Simulation summary

According to rev-vdW-DF2, ZrS3 [P21/m] (-2.25% uniaxial strain along [001], other dimensions held) (remark: doubtful: the result may have an error that comes from the set-up or the analysis) has a conduction-band effective mass of 0.80 m₀.
At the r²SCAN level, Cs2 O2 Pd1 [Immm] (cell parameters taken from Rb2PdO2) shows a conduction-band effective mass of 1.04 m₀.
According to MS1, SrMgSn2O6 [R3] (on the lattice of MgCdSn2O6) has a conduction-band effective mass of 0.33 m₀.
According to PBEsol, S2 Se1 Te3 Zn6 [P1] (at a pressure of 2 GPa) has a conduction-band effective mass of 0.12 m₀.
According to WC, Cd5 Mg1 Se3 Te3 [Pm] has a conduction-band effective mass of 0.07 m₀.
At the r²SCAN level, CZGeS [Aem2] shows a conduction-band effective mass of 0.18 m₀.
At the GLLB-SC level, AgBC4N4 [P-43m] (at 1.5 GPa) (remark: doubtful: the differences between the cells may be largely numerical noise or rounding) shows a conduction-band effective mass of 3.08 m₀.
At the OFR2 level, palmierite-type K2PbMo2O8 (remark: doubtful) shows a conduction-band effective mass of 1.53 m₀.
According to WC, Ir1 Li1 Nb1 Tl1 [F-43m] has a conduction-band effective mass of 0.35 m₀.
According to r²SCAN, zincblende beryllium telluride ((111) biaxial strain, ε_∥ = +1.6%, ε_⊥ = 0) has a conduction-band effective mass of 0.37 m₀.
According to r2SCAN+D3(BJ), Br1 Cl1 I1 Y1 [P-1] (uniaxial strain ε = -1% along [010]) (remark: doubtful) has a conduction-band effective mass of 1.31 m₀.
According to rSCAN, lutetium orthoaluminate [R3m] (cell parameters taken from BiAlO3) has a conduction-band effective mass of 0.41 m₀.
At the r2SCAN+D3(BJ) level, I2 Sr2 Te1 [R-3m] shows a conduction-band effective mass of 0.63 m₀.
At the PBEsol level, Ag1 Cr1 I6 Rb2 [P-3m1] (remark: doubtful) shows a conduction-band effective mass of 1.05 m₀.
At the r2SCAN+D3(BJ) level, Br4 C1 N2 S3 [Pna21] (remark: doubtful) shows a conduction-band effective mass of 5.99 m₀.
According to GLLB-SC, CsKIn2F6 [R3] (remark: doubtful) has a conduction-band effective mass of 0.78 m₀.
At the PBEsol level, Ag5Te2Cl [C2/m] (remark: doubtful: it relaxed to a cell whose proportions differ from the given one's by over 8%) shows a conduction-band effective mass of 0.22 m₀.
At the OFR2 level, Sn2 Sr1 Te3 [P-3m1] shows a conduction-band effective mass of 0.19 m₀.
At the HSE06 level, Hg1 N3 Na1 O6 [R3] (remark: doubtful: two programs disagree under PBEsol) shows a conduction-band effective mass of 0.44 m₀.
At the PBEsol level, Ag2ZnSiS4 [Pc] (+1% uniaxial strain along [001]) shows a conduction-band effective mass of 0.19 m₀.
At the HSE06+D3(BJ) level, Al2 As3 B4 N3 [Amm2] shows a conduction-band effective mass of 0.42 m₀.
At the WC level, SnPtO4 [P2/m] shows a conduction-band effective mass of 1.95 m₀.
According to PBEsol, O8 Si3 Ti1 [P2/m] has a conduction-band effective mass of 1.09 m₀.
According to PBEsol, Ag2 F6 Mn1 [C2/m] (remark: doubtful) has a conduction-band effective mass of 1.65 m₀.